Calculations on an O atom (neighbours Ga at 1.84 Å (which has 4 O), Zn at 1.90 Å (4 O), In at 2.09 Å (5 O); 3.32 Å from the defect) at an O vacancy holding one H (charge -1; as H on metal; the missing O was bonded to 1 In, 1 Ga and 1 Zn; nearest metals Zn at 1.5 Å, Ga at 1.9 Å, In at 2.2 Å, Zn at 2.7 Å and In at 3.1 Å) in underdense amorphous InGaZnO₄ of density 5.24 g/cm³ with HSE06 on r2SCAN geometries (remark: such values missed their lab check; a learned potential made the glass; metals trap two of the electrons, and in HSE06 such forms are almost never as stable as charge +1) yield a quadrupole coupling C_Q of ¹⁷O of 5.12 MHz and a field-gradient asymmetry η of 0.22.